Relaxed structures from a DFT study of an In vacancy near the interface of pseudomorphic In0.5Ga0.5As on InP(001)

They can include metastable forms and reference structures, such as a clean host or a free molecule. Learned potentials proposed many of the starting structures, and made any amorphous part.

A periodic cell (As56Ga24In71P40, charge +1), relaxed in HSE06:
191
Lattice="11.8138 0 0 0 11.8138 0 0 0 35.5036" pbc="T T T"
As 4.356 1.537 0.73
As 10.264 1.537 0.724
As 1.512 4.316 0.727
As 7.418 4.317 0.732
As 4.357 7.443 0.727
As 10.263 7.444 0.729
As 1.511 10.225 0.732
As 7.416 10.216 0.724
Ga 2.943 2.938 2.212
Ga 8.852 2.937 2.211
In 5.898 5.893 2.183
In 11.806 5.892 2.181
Ga 2.944 8.845 2.212
Ga 8.849 8.843 2.212
In 5.898 11.795 2.179
In 11.804 11.801 2.182
As 7.495 1.449 3.665
As 1.588 1.452 3.669
As 4.301 4.435 3.667
As 10.208 4.436 3.666
As 1.588 7.358 3.668
As 7.495 7.358 3.67
As 4.301 10.342 3.667
As 10.207 10.342 3.665
In 0.001 2.956 5.129
In 5.908 2.954 5.128
In 0 8.862 5.129
In 5.907 8.862 5.13
Ga 2.954 -0.001 5.154
Ga 8.86 -0.001 5.152
Ga 2.953 5.906 5.153
Ga 8.86 5.906 5.155
As 4.324 1.483 6.617
As 10.23 1.483 6.613
As 1.585 4.436 6.616
As 7.491 4.435 6.617
As 4.322 7.389 6.615
As 10.229 7.391 6.617
As 1.584 10.342 6.617
As 7.492 10.343 6.616
In 0.009 0.019 8.097
In 5.919 0.018 8.099
Ga 2.963 2.97 8.082
Ga 8.871 2.968 8.081
In 0.011 5.925 8.097
In 5.916 5.925 8.098
Ga 2.963 8.875 8.082
Ga 8.868 8.878 8.083
As 1.6 1.507 9.565
As 7.512 1.504 9.567
As 4.324 4.446 9.566
As 10.233 4.445 9.563
As 1.602 7.411 9.567
As 7.506 7.415 9.567
As 4.326 10.351 9.564
As 10.23 10.356 9.567
Ga 2.973 0.031 11.023
Ga 8.881 0.034 11.038
In 0.021 2.989 11.046
In 5.929 2.986 11.041
Ga 2.971 5.938 11.033
Ga 8.879 5.939 11.023
In 0.019 8.896 11.041
In 5.925 8.896 11.05
As 4.344 1.499 12.507
As 10.254 1.508 12.525
As 1.603 4.481 12.523
As 7.511 4.484 12.51
As 4.339 7.407 12.521
As 10.247 7.408 12.507
As 1.605 10.389 12.51
As 7.508 10.392 12.524
In 0.042 0.052 14.014
In 5.929 0.054 14.018
Ga 2.991 2.996 13.955
Ga 8.888 3.014 13.96
In 0.025 5.964 14.012
In 5.937 5.952 14.012
Ga 2.974 8.909 13.959
Ga 8.887 8.9 13.954
As 10.251 10.357 15.447
As 1.655 1.548 15.47
As 7.524 1.578 15.46
As 4.342 4.449 15.466
As 10.232 4.484 15.473
As 1.618 7.47 15.47
As 7.53 7.46 15.467
As 4.333 10.357 15.467
Ga 3.011 0.052 16.931
Ga 8.888 0.055 16.858
In 0.053 3.033 16.916
Ga 2.991 5.968 16.891
Ga 8.883 5.988 16.939
In 5.954 3.038 16.985
In 0.029 8.93 16.972
In 5.929 8.906 16.958
As 10.315 1.456 18.318
As 4.47 1.426 18.435
As 1.574 4.593 18.38
As 4.403 7.341 18.411
As 10.27 7.424 18.449
As 1.582 10.478 18.425
As 7.481 10.489 18.365
As 7.461 4.623 18.463
In 0.033 0.126 19.94
In 3.029 3.035 19.907
In 8.951 3.013 19.906
In 6.006 0.006 20.048
In 0.035 6.002 19.955
In 3.022 8.919 19.985
In 8.824 8.988 20.034
In 5.953 6.058 20.09
P 1.525 1.578 21.38
P 4.521 4.426 21.449
P 10.364 4.512 21.4
P 1.461 7.495 21.444
P 7.665 1.426 21.523
P 4.531 10.344 21.506
P 10.269 10.624 21.522
P 7.339 7.633 21.622
In 2.97 0.049 22.819
P 8.914 0.063 22.844
In 0.007 3 22.819
In 8.822 5.955 22.845
In 5.977 2.896 22.93
In 2.963 5.931 22.862
In 11.781 8.982 22.922
In 5.993 9.182 23.324
P 10.248 1.385 24.087
P 4.49 1.394 24.345
P 1.491 4.41 24.329
P 7.403 4.442 24.341
P 10.333 7.395 24.32
P 1.529 10.361 24.339
P 4.421 7.392 24.357
In 5.948 11.404 25.527
In 8.787 2.824 25.741
In 11.755 11.772 25.708
In 2.964 2.884 25.788
In 11.796 5.845 25.805
In 5.842 5.855 25.79
In 2.911 8.789 25.85
In 8.952 8.634 26.008
P 7.302 1.251 27.095
P 1.405 1.434 27.208
P 10.286 4.325 27.202
P 4.406 4.365 27.271
P 1.421 7.319 27.292
P 7.298 7.303 27.318
P 4.401 10.283 27.263
P 10.305 10.336 27.255
In 5.888 2.801 28.648
In 11.779 2.907 28.73
In 8.833 5.79 28.746
In 2.902 11.772 28.703
In 8.791 11.789 28.736
In 2.927 5.845 28.758
In 5.843 8.837 28.783
In 11.779 8.81 28.763
P 4.386 1.421 30.182
P 10.294 1.436 30.194
P 7.336 4.302 30.166
P 1.443 4.367 30.21
P 4.389 7.331 30.227
P 10.283 7.324 30.195
P 1.448 10.292 30.203
P 7.362 10.287 30.221
In 2.933 2.904 31.702
In 8.832 2.902 31.712
In 5.886 5.828 31.655
In 11.786 5.863 31.676
In 2.92 8.818 31.717
In 8.829 8.806 31.716
In 5.87 11.773 31.675
In 11.778 11.773 31.672
P 1.445 1.415 33.158
P 7.346 1.413 33.166
P 4.41 4.402 33.162
P 10.312 4.409 33.161
P 1.439 7.324 33.167
P 7.347 7.301 33.153
P 4.405 10.317 33.166
P 10.314 10.313 33.161
In 5.889 2.92 34.633
In 11.797 2.922 34.624
In 5.888 8.818 34.619
In 11.793 8.831 34.633
In 2.937 5.874 34.671
In 8.842 5.873 34.677
In 2.932 11.784 34.677
In 8.839 11.778 34.674

A periodic cell (As56Ga24In71P40, net moment 1 μB), relaxed in HSE06:
191
Lattice="11.8138 0 0 0 11.8138 0 0 0 35.5036" pbc="T T T"
As 4.393 1.55 0.726
As 10.295 1.542 0.724
As 1.546 4.328 0.724
As 7.449 4.324 0.724
As 4.389 7.452 0.724
As 10.3 7.456 0.726
As 1.543 10.231 0.725
As 7.456 10.236 0.724
Ga 2.965 2.943 2.209
Ga 8.87 2.939 2.207
In 0.013 5.893 2.179
In 5.918 5.892 2.178
Ga 2.964 8.848 2.209
Ga 8.873 8.851 2.209
In 0.01 11.798 2.179
In 5.921 11.8 2.177
As 1.596 1.461 3.666
As 7.504 1.46 3.668
As 4.309 4.445 3.669
As 10.216 4.444 3.666
As 1.597 7.367 3.667
As 7.504 7.369 3.666
As 4.311 10.352 3.666
As 10.216 10.352 3.671
In 5.904 2.955 5.132
In 11.81 2.955 5.133
In 5.905 8.863 5.133
In 11.812 8.861 5.133
Ga 2.95 0.005 5.154
Ga 8.857 0.005 5.158
Ga 2.95 5.912 5.157
Ga 8.857 5.912 5.154
As 4.307 1.493 6.619
As 10.213 1.494 6.623
As 1.568 4.446 6.619
As 7.476 4.447 6.617
As 4.308 7.4 6.621
As 10.215 7.4 6.62
As 1.569 10.352 6.618
As 7.475 10.354 6.622
In 5.889 0.023 8.109
In 11.796 0.017 8.106
Ga 2.935 2.974 8.088
Ga 8.839 2.977 8.091
In 5.89 5.925 8.105
In 11.797 5.926 8.107
Ga 2.935 8.882 8.09
Ga 8.843 8.882 8.09
As 1.562 1.514 9.569
As 7.463 1.524 9.578
As 4.286 4.455 9.572
As 10.191 4.457 9.573
As 1.561 7.424 9.574
As 7.47 7.423 9.57
As 4.285 10.363 9.572
As 10.192 10.363 9.576
Ga 2.919 0.036 11.041
Ga 8.824 0.042 11.041
Ga 2.923 5.943 11.041
Ga 8.828 5.947 11.043
In 5.869 2.997 11.072
In 11.78 2.985 11.053
In 5.878 8.897 11.054
In 11.781 8.895 11.064
As 4.27 1.508 12.531
As 10.185 1.512 12.525
As 1.538 4.488 12.516
As 7.447 4.505 12.534
As 4.285 7.418 12.521
As 10.182 7.419 12.532
As 1.54 10.402 12.528
As 7.445 10.404 12.523
In 5.859 0.053 14.035
In 11.761 0.051 14.036
Ga 2.887 2.998 13.978
Ga 8.81 3.007 13.976
In 11.767 5.946 14.024
In 5.874 5.986 14.047
Ga 2.917 8.914 13.968
Ga 8.812 8.924 13.979
As 4.263 4.453 15.445
As 1.506 1.572 15.499
As 7.465 1.552 15.474
As 10.153 4.47 15.48
As 1.544 7.472 15.453
As 7.445 7.526 15.505
As 4.247 10.374 15.484
As 10.16 10.369 15.493
Ga 2.872 0.059 16.922
Ga 2.907 5.963 16.87
Ga 8.807 6 16.919
Ga 8.809 0.059 16.955
In 5.852 3.009 16.955
In 11.685 2.994 17.024
In 11.767 8.91 16.974
In 5.873 9.01 17.041
As 1.47 4.59 18.35
As 4.332 1.418 18.375
As 7.407 4.575 18.364
As 4.313 7.365 18.355
As 10.215 7.395 18.444
As 1.441 10.492 18.439
As 10.105 1.473 18.519
As 7.36 10.632 18.541
In 2.905 3.013 19.87
In 5.85 5.958 19.923
In 2.925 8.914 19.938
In 11.704 0.079 20.049
In 11.77 5.944 19.981
In 8.78 8.98 20.007
In 8.567 2.979 20.147
In 5.894 0.334 20.231
P 1.511 1.479 21.411
P 4.452 4.391 21.35
P 10.342 4.379 21.403
P 1.471 7.411 21.418
P 7.397 7.368 21.413
P 4.475 10.331 21.402
P 10.259 10.406 21.676
In 6.147 2.663 22.298
In 11.784 2.869 22.849
In 2.987 5.87 22.832
In 8.878 5.845 22.873
In 5.987 8.893 22.85
P 8.926 11.744 22.912
In 3.007 11.789 22.877
In 0.035 8.82 22.97
P 7.366 4.22 24.132
P 10.28 1.173 24.24
P 4.612 1.482 24.16
P 7.682 10.394 24.243
P 1.508 4.341 24.305
P 4.52 7.346 24.302
P 10.384 7.284 24.358
P 1.568 10.283 24.361
In 6.015 0.011 25.691
In 8.841 2.837 25.684
In 3.083 2.877 25.698
In 5.979 5.757 25.682
In 0.067 5.811 25.806
In 3.046 8.784 25.806
In 8.971 8.793 25.82
In 0.059 11.696 25.821
P 1.556 1.428 27.196
P 10.361 4.297 27.187
P 4.489 4.368 27.229
P 7.422 7.288 27.187
P 4.558 10.305 27.191
P 7.437 1.417 27.267
P 1.535 7.318 27.261
P 10.399 10.269 27.319
In 0.06 2.881 28.695
In 5.952 2.903 28.726
In 3.016 5.84 28.723
In 8.91 5.821 28.678
In 5.974 8.787 28.691
In 3.034 11.758 28.68
In 0.071 8.783 28.765
In 8.906 11.762 28.757
P 4.466 1.432 30.193
P 10.39 1.44 30.203
P 1.52 4.366 30.186
P 7.435 4.378 30.194
P 4.478 7.346 30.187
P 10.365 7.309 30.186
P 1.557 10.292 30.188
P 7.426 10.263 30.199
In 2.99 2.903 31.692
In 8.907 2.913 31.696
In 0.041 5.848 31.659
In 5.953 5.865 31.658
In 3.008 8.816 31.696
In 8.904 8.798 31.692
In 0.057 11.765 31.658
In 5.944 11.76 31.658
P 7.41 1.419 33.149
P 4.466 4.416 33.149
P 1.503 7.327 33.147
P 10.38 10.315 33.145
P 1.504 1.42 33.163
P 10.375 4.414 33.166
P 7.41 7.325 33.163
P 4.469 10.322 33.166
In 0.029 2.918 34.625
In 5.935 2.92 34.613
In 0.032 8.824 34.615
In 5.938 8.827 34.625
In 2.983 5.875 34.66
In 8.89 5.875 34.672
In 2.984 11.782 34.672
In 8.893 11.778 34.655

A periodic cell (As56Ga24In71P40, net moment 1 μB), relaxed in HSE06:
191
Lattice="11.8138 0 0 0 11.8138 0 0 0 35.5036" pbc="T T T"
As 4.366 1.536 0.729
As 10.273 1.535 0.721
As 1.522 4.315 0.725
As 7.427 4.315 0.727
As 4.367 7.442 0.724
As 10.272 7.444 0.727
As 1.52 10.223 0.727
As 7.428 10.215 0.721
Ga 2.951 2.936 2.207
Ga 8.858 2.935 2.204
In -0.001 5.89 2.173
In 5.905 5.89 2.175
Ga 2.951 8.842 2.204
Ga 8.857 8.843 2.206
In 5.907 11.792 2.171
In 11.812 11.798 2.174
As 7.5 1.448 3.663
As 1.593 1.45 3.666
As 4.306 4.435 3.666
As 10.213 4.435 3.664
As 1.593 7.357 3.665
As 7.5 7.357 3.667
As 4.306 10.341 3.665
As 10.212 10.342 3.664
In 0.004 2.954 5.125
In 5.911 2.952 5.124
Ga 2.956 5.905 5.15
In 0.003 8.86 5.125
In 5.91 8.86 5.126
Ga 8.863 11.812 5.149
Ga 8.863 5.905 5.151
Ga 2.957 11.812 5.15
As 4.325 1.483 6.615
As 10.23 1.484 6.613
As 1.585 4.436 6.615
As 7.491 4.435 6.616
As 4.323 7.39 6.614
As 10.23 7.392 6.616
As 1.584 10.342 6.616
As 7.492 10.343 6.615
In 0.008 0.018 8.097
In 5.918 0.017 8.098
Ga 2.962 2.969 8.081
Ga 8.869 2.968 8.081
In 0.009 5.924 8.096
In 5.915 5.924 8.098
Ga 2.96 8.874 8.081
Ga 8.867 8.877 8.083
As 1.597 1.507 9.565
As 7.508 1.505 9.567
As 4.321 4.447 9.567
As 10.229 4.446 9.563
As 1.598 7.412 9.567
As 7.502 7.416 9.567
As 4.322 10.352 9.562
As 10.226 10.357 9.567
Ga 2.967 0.031 11.026
Ga 8.874 0.035 11.04
In 0.015 2.989 11.048
In 5.923 2.986 11.045
Ga 2.965 5.938 11.035
Ga 8.873 5.939 11.026
In 0.012 8.895 11.045
In 5.917 8.895 11.051
As 4.336 1.499 12.509
As 10.246 1.51 12.525
As 1.595 4.483 12.522
As 7.503 4.486 12.512
As 4.331 7.409 12.521
As 10.239 7.409 12.51
As 1.597 10.39 12.512
As 7.497 10.394 12.522
In 0.032 0.053 14.02
In 5.919 0.054 14.027
Ga 2.98 2.998 13.958
Ga 8.88 3.016 13.967
In 0.015 5.963 14.019
In 5.928 5.954 14.018
Ga 2.964 8.909 13.966
Ga 8.872 8.902 13.957
As 10.232 10.361 15.444
As 1.642 1.553 15.47
As 7.513 1.581 15.464
As 4.33 4.451 15.464
As 10.222 4.483 15.479
As 1.605 7.472 15.473
As 7.519 7.462 15.471
As 4.322 10.357 15.471
Ga 2.995 0.055 16.936
Ga 8.877 0.06 16.871
In 0.041 3.031 16.932
Ga 2.979 5.967 16.898
In 5.941 3.042 16.991
Ga 8.872 5.989 16.951
In 0.002 8.928 16.971
In 5.915 8.905 16.971
As 10.3 1.461 18.333
As 4.455 1.431 18.43
As 1.562 4.595 18.387
As 4.388 7.337 18.414
As 1.543 10.488 18.409
As 7.472 10.49 18.369
As 7.447 4.625 18.465
As 10.259 7.421 18.457
In 3.016 3.033 19.922
In 8.935 3.023 19.929
In 0.014 0.124 19.966
In 0.022 5.998 19.977
In 2.971 8.916 19.963
In 5.992 0.013 20.05
In 5.942 6.059 20.107
In 8.812 8.989 20.051
P 1.512 1.581 21.393
P 10.347 4.52 21.421
P 4.469 10.355 21.446
P 7.65 1.428 21.526
P 4.512 4.421 21.457
P 1.448 7.492 21.455
P 10.26 10.612 21.54
P 7.327 7.63 21.622
In 2.969 0.053 22.841
In 11.805 2.998 22.842
P 8.895 0.053 22.851
In 2.95 5.92 22.881
In 8.843 5.998 22.894
In 5.971 2.897 22.955
In 11.751 8.944 22.968
In 5.917 9.192 23.265
P 10.24 1.364 24.098
P 1.471 4.412 24.347
P 7.405 4.45 24.347
P 1.521 10.357 24.34
P 4.522 1.362 24.366
P 4.421 7.374 24.36
P 10.262 7.468 24.405
In 6.04 11.302 25.502
In 8.784 2.822 25.746
In 11.75 11.749 25.748
In 2.984 2.881 25.779
In 5.878 5.885 25.828
In 11.756 5.89 25.799
In 2.919 8.79 25.846
In 8.661 9.014 25.799
P 7.314 1.235 27.096
P 1.43 1.431 27.206
P 10.297 4.32 27.201
P 4.426 4.362 27.267
P 1.436 7.312 27.293
P 7.368 7.338 27.288
P 4.435 10.263 27.256
P 10.332 10.301 27.277
In 5.913 2.797 28.639
In 11.795 2.902 28.719
In 2.943 5.837 28.747
In 8.838 5.814 28.711
In 2.933 11.759 28.686
In 8.839 11.779 28.714
In 5.877 8.79 28.759
In 11.793 8.809 28.753
P 4.404 1.418 30.178
P 10.312 1.439 30.2
P 7.36 4.306 30.159
P 1.457 4.364 30.209
P 4.402 7.322 30.23
P 10.301 7.318 30.195
P 1.479 10.285 30.204
P 7.376 10.283 30.203
In 5.904 5.818 31.641
In 2.948 2.898 31.689
In 8.847 2.904 31.7
In 11.797 5.862 31.667
In 2.942 8.816 31.711
In 8.841 8.806 31.692
In 5.891 11.763 31.656
In 11.802 11.768 31.655
P 7.361 7.3 33.147
P 1.459 1.411 33.157
P 7.36 1.41 33.16
P 4.423 4.397 33.16
P 10.326 4.407 33.163
P 1.453 7.321 33.166
P 4.426 10.316 33.167
P 10.329 10.31 33.153
In 5.901 2.914 34.622
In 11.809 2.918 34.616
In 5.904 8.813 34.61
In 11.804 8.828 34.621
In 2.949 5.87 34.661
In 8.853 5.873 34.666
In 2.946 11.78 34.666
In 8.853 11.775 34.659

A periodic cell (As56Ga24In71P40, charge -1), relaxed in HSE06:
191
Lattice="11.8138 0 0 0 11.8138 0 0 0 35.5036" pbc="T T T"
As 10.294 1.544 0.723
As 4.392 1.551 0.725
As 1.547 4.329 0.723
As 7.449 4.326 0.724
As 4.388 7.454 0.724
As 10.299 7.458 0.726
As 1.543 10.233 0.725
As 7.456 10.237 0.723
Ga 2.965 2.945 2.208
Ga 8.87 2.941 2.206
In 0.012 5.894 2.177
In 5.917 5.894 2.178
Ga 2.964 8.849 2.207
Ga 8.872 8.853 2.208
In 0.009 11.8 2.178
In 5.92 11.802 2.176
As 1.595 1.463 3.665
As 7.503 1.462 3.667
As 4.309 4.446 3.668
As 10.216 4.445 3.665
As 1.597 7.369 3.667
As 7.503 7.371 3.665
As 4.31 10.353 3.665
As 10.215 10.353 3.67
In 5.903 2.956 5.134
In 11.809 2.956 5.134
In 5.904 8.865 5.135
In 11.811 8.863 5.134
Ga 2.949 0.006 5.154
Ga 8.855 0.007 5.16
Ga 2.949 5.913 5.158
Ga 8.856 5.914 5.154
As 4.305 1.493 6.617
As 10.212 1.495 6.622
As 1.567 4.447 6.619
As 7.475 4.45 6.615
As 4.307 7.4 6.62
As 10.213 7.4 6.619
As 1.568 10.354 6.617
As 7.474 10.356 6.621
In 5.886 0.023 8.113
In 11.794 0.018 8.11
Ga 2.933 2.974 8.091
Ga 8.837 2.98 8.093
In 5.889 5.926 8.11
In 11.795 5.927 8.111
Ga 2.933 8.883 8.092
Ga 8.842 8.883 8.093
As 1.561 1.516 9.569
As 7.459 1.529 9.573
As 4.285 4.454 9.571
As 10.19 4.457 9.573
As 1.56 7.426 9.572
As 7.469 7.425 9.571
As 4.283 10.361 9.572
As 10.19 10.363 9.575
Ga 2.917 0.036 11.048
Ga 8.819 0.046 11.041
Ga 2.921 5.944 11.043
In 5.866 2.996 11.081
In 11.777 2.985 11.062
Ga 8.826 5.947 11.05
In 5.876 8.898 11.063
In 11.779 8.895 11.07
As 4.269 1.505 12.532
As 10.177 1.512 12.522
As 1.539 4.491 12.515
As 7.446 4.504 12.535
As 4.283 7.414 12.521
As 10.179 7.422 12.534
As 1.535 10.404 12.53
As 7.441 10.413 12.519
In 11.749 0.05 14.043
Ga 2.883 2.996 13.985
Ga 8.807 3.005 13.989
In 11.764 5.945 14.031
Ga 2.915 8.913 13.972
Ga 8.807 8.934 13.983
In 5.859 0.056 14.05
In 5.872 5.983 14.056
As 4.27 4.44 15.447
As 1.488 1.579 15.493
As 7.463 1.553 15.486
As 10.152 4.47 15.48
As 1.541 7.473 15.452
As 7.44 7.536 15.495
As 4.241 10.372 15.482
As 10.146 10.379 15.502
Ga 2.864 0.072 16.913
Ga 2.91 5.953 16.863
Ga 8.79 6.003 16.913
Ga 8.8 0.068 16.998
In 5.856 3.007 16.991
In 11.665 2.986 17.045
In 11.758 8.915 16.976
In 5.875 9.018 17.05
As 1.476 4.582 18.34
As 4.313 7.356 18.341
As 4.34 1.375 18.374
As 7.448 4.565 18.369
As 10.214 7.391 18.438
As 1.438 10.493 18.433
As 10.072 1.512 18.559
As 7.326 10.641 18.563
In 2.923 2.997 19.854
In 5.862 5.942 19.902
In 2.901 8.882 19.927
In 11.697 0.094 20.037
In 11.796 5.957 19.976
In 8.767 8.979 19.997
In 5.84 0.301 20.333
In 8.549 3.018 20.289
P 4.479 4.366 21.335
P 1.522 1.472 21.407
P 10.402 4.425 21.41
P 1.481 7.397 21.43
P 7.404 7.354 21.41
P 4.419 10.259 21.409
P 10.256 10.408 21.667
In 6.249 2.601 22.136
In 11.808 2.881 22.84
In 3.015 5.842 22.823
In 5.978 8.868 22.84
In 8.885 5.83 22.882
P 8.923 11.747 22.904
In 3.028 11.79 22.883
In 0.038 8.823 22.964
P 4.639 1.509 24.135
P 7.35 4.212 24.125
P 10.281 1.183 24.231
P 7.672 10.394 24.233
P 1.528 4.335 24.318
P 4.526 7.328 24.315
P 10.386 7.292 24.363
P 1.566 10.288 24.364
In 6.001 0.025 25.67
In 3.106 2.856 25.692
In 8.834 2.853 25.668
In 6 5.745 25.685
In 0.073 5.812 25.795
In 3.047 8.783 25.794
In 8.966 8.803 25.811
In 0.054 11.703 25.811
P 1.554 1.429 27.2
P 10.366 4.299 27.186
P 4.492 4.367 27.236
P 7.425 7.297 27.195
P 4.559 10.305 27.188
P 7.439 1.417 27.26
P 1.537 7.32 27.262
P 10.397 10.275 27.319
In 0.062 2.884 28.689
In 5.956 2.902 28.718
In 3.019 5.84 28.716
In 8.915 5.823 28.669
In 5.974 8.792 28.687
In 3.033 11.756 28.669
In 8.903 11.768 28.749
In 0.071 8.787 28.755
P 4.466 1.431 30.192
P 10.389 1.443 30.204
P 1.521 4.369 30.188
P 7.439 4.38 30.193
P 4.478 7.348 30.189
P 10.367 7.312 30.188
P 1.557 10.293 30.189
P 7.426 10.268 30.202
In 2.992 2.903 31.685
In 8.908 2.915 31.692
In 0.042 5.851 31.655
In 5.955 5.866 31.651
In 3.007 8.817 31.691
In 8.904 8.801 31.686
In 0.057 11.767 31.651
In 5.943 11.763 31.655
P 4.467 4.417 33.148
P 1.503 7.328 33.149
P 10.38 10.317 33.145
P 1.504 1.422 33.163
P 7.409 1.422 33.15
P 10.375 4.417 33.167
P 7.41 7.327 33.163
P 4.468 10.324 33.167
In 0.029 2.92 34.621
In 5.935 2.922 34.611
In 0.031 8.826 34.613
In 5.938 8.828 34.621
In 2.984 5.876 34.656
In 8.89 5.877 34.669
In 2.983 11.784 34.669
In 8.893 11.781 34.651

A periodic cell (As56Ga24In71P40, charge -2, net moment 1 μB), relaxed in HSE06:
191
Lattice="11.8138 0 0 0 11.8138 0 0 0 35.5036" pbc="T T T"
As 4.373 1.568 0.735
As 10.279 1.569 0.734
As 1.528 4.345 0.735
As 7.435 4.345 0.735
As 4.372 7.476 0.735
As 10.279 7.476 0.735
As 1.527 10.252 0.735
As 7.434 10.252 0.734
In 5.904 0.003 2.175
In 11.81 0.004 2.175
Ga 2.951 2.956 2.208
Ga 8.858 2.956 2.208
In 5.904 5.91 2.175
In 11.811 5.91 2.175
Ga 2.95 8.863 2.208
Ga 8.857 8.864 2.208
As 1.596 1.462 3.667
As 7.503 1.462 3.667
As 4.309 4.448 3.667
As 10.216 4.448 3.667
As 1.596 7.368 3.667
As 7.503 7.369 3.667
As 4.309 10.355 3.667
As 10.215 10.355 3.667
Ga 2.953 0.001 5.149
Ga 8.86 0.001 5.149
In -0.001 2.954 5.124
In 5.906 2.955 5.124
Ga 2.953 5.908 5.149
Ga 8.86 5.908 5.149
In -0.001 8.862 5.124
In 5.906 8.861 5.124
As 4.324 1.476 6.609
As 10.231 1.476 6.609
As 1.585 4.429 6.609
As 7.492 4.429 6.609
As 4.324 7.383 6.609
As 10.231 7.383 6.609
As 1.585 10.336 6.609
As 7.492 10.336 6.609
In 0.002 -0.001 8.094
Ga 2.955 2.951 8.076
Ga 8.862 2.953 8.076
In 0.001 5.906 8.094
In 5.909 5.906 8.094
Ga 2.955 8.859 8.076
Ga 8.862 8.859 8.076
In 5.908 11.813 8.094
As 1.594 1.482 9.553
As 7.502 1.482 9.551
As 4.319 4.418 9.551
As 10.226 4.419 9.553
As 1.595 7.389 9.552
As 7.502 7.39 9.552
As 4.318 10.326 9.553
As 10.226 10.325 9.552
In 0.003 2.95 11.043
In 5.911 2.95 11.041
Ga 2.958 5.903 11.02
Ga 8.865 5.905 11.023
In 0.005 8.857 11.043
In 5.912 8.858 11.043
Ga 2.956 11.81 11.023
Ga 8.864 11.81 11.021
As 4.328 1.454 12.494
As 10.234 1.453 12.495
As 1.59 4.443 12.495
As 7.497 4.442 12.494
As 4.328 7.36 12.493
As 10.236 7.363 12.497
As 1.589 10.349 12.498
As 7.498 10.351 12.495
Ga 2.959 2.947 13.947
Ga 8.867 2.948 13.948
Ga 2.961 8.853 13.949
In 0.007 5.901 14.013
In 5.913 5.902 14.01
Ga 8.87 8.86 13.951
In 0.001 11.804 14.015
In 5.912 11.808 14.012
As 1.605 1.502 15.434
As 7.507 1.507 15.437
As 4.317 4.39 15.437
As 10.227 4.385 15.437
As 1.603 7.412 15.439
As 7.512 7.411 15.433
As 4.321 10.292 15.438
As 10.22 10.301 15.448
Ga 8.858 0.004 16.901
Ga 2.961 5.9 16.887
Ga 8.875 5.905 16.881
Ga 2.956 11.799 16.884
In 0.006 2.936 16.965
In 5.913 2.948 16.966
In 0.009 8.854 16.972
In 5.925 8.855 16.966
As 4.369 1.369 18.368
As 10.304 1.35 18.379
As 1.551 4.515 18.369
As 7.455 4.53 18.366
As 4.377 7.278 18.368
As 10.272 7.282 18.369
As 1.541 10.44 18.374
As 7.479 10.403 18.379
In 8.91 2.96 19.927
In 2.957 8.859 19.939
In 2.942 2.928 19.957
In 0.004 5.902 19.984
In 5.928 5.919 20.001
In 8.964 8.906 20.016
In 5.908 11.763 19.977
In 11.761 11.714 20.063
P 7.279 1.6 21.328
P 1.437 1.495 21.42
P 4.439 4.405 21.417
P 10.364 4.405 21.436
P 1.457 7.419 21.419
P 7.379 7.436 21.419
P 4.442 10.294 21.438
P 10.184 10.467 21.55
In 11.729 8.943 22.836
In 2.938 0.005 22.865
In 2.941 5.919 22.878
In 8.854 5.922 22.865
In 11.733 2.866 23.005
In 5.896 2.965 22.977
In 5.995 8.94 23.006
P 10.133 1.313 24.171
P 7.547 10.541 24.172
P 1.464 4.434 24.341
P 4.428 7.394 24.342
P 10.319 7.408 24.344
P 1.448 10.356 24.343
P 4.418 1.45 24.381
P 7.408 4.445 24.382
In 11.709 0.084 25.711
In 8.945 2.874 25.746
In 8.776 8.963 25.712
In 5.986 11.727 25.746
In 2.934 2.954 25.817
In 5.905 5.926 25.818
In 11.793 5.922 25.797
In 2.937 8.88 25.796
P 1.44 1.468 27.268
P 7.376 1.482 27.262
P 4.425 4.436 27.29
P 10.324 4.434 27.277
P 1.465 7.394 27.283
P 7.39 7.418 27.27
P 10.325 10.35 27.253
P 4.426 10.351 27.277
In 2.938 0.009 28.723
In 8.853 0.007 28.715
In 5.914 2.946 28.727
In 11.806 2.964 28.73
In 2.943 5.917 28.742
In 8.851 5.922 28.724
In 5.895 8.868 28.73
In 11.789 8.885 28.718
P 4.415 1.489 30.222
P 10.323 1.49 30.223
P 1.474 4.429 30.231
P 7.382 4.433 30.222
P 4.418 7.398 30.231
P 10.325 7.402 30.223
P 1.47 10.337 30.223
P 7.382 10.339 30.223
In 5.899 0.006 31.663
In 11.805 0.009 31.665
In 2.949 2.958 31.704
In 8.854 2.961 31.699
In 5.902 5.911 31.669
In 11.804 5.918 31.667
In 2.942 8.87 31.703
In 8.851 8.869 31.701
P 1.465 1.46 33.179
P 7.371 1.462 33.176
P 4.431 4.456 33.181
P 10.337 4.458 33.178
P 1.464 7.369 33.18
P 7.372 7.368 33.179
P 4.43 10.364 33.178
P 10.336 10.365 33.178
In 5.903 2.958 34.623
In 11.808 2.959 34.621
In 5.901 8.866 34.621
In 11.807 8.867 34.622
In 2.948 0.005 34.669
In 8.854 0.006 34.667
In 2.948 5.912 34.669
In 8.855 5.912 34.669
